amorphous InGaZnO4 of low density (5.24 g/cm³), O atom (bonded to 2 In, 1 Ga and 1 Zn; 3.86 Å from the defect) at interstitial H (charge -1; as a hydroxyl; nearest metals Zn at 2.5 Å, Ga at 2.7 Å, In at 2.9 Å, Ga at 3.3 Å and Ga at 3.6 Å) by r²SCAN (remark: such values missed their lab check; a learned potential made the glass; metals trap two of the electrons, and in HSE06 such forms are almost never as stable as charge +1; includes a lasting rearrangement of the glass) → oxygen-17 quadrupolar coupling C_Q -3.15 MHz, EFG asymmetry parameter η 0.57